Calculated properties

rhombohedral cesium nitrate (R3m, No. 160) by MACE-MPA-0 (machine-learned potential) → wavenumber of the lowest-lying optical phonon at the Brillouin zone centre (negative if imaginary) 84.12 cm⁻¹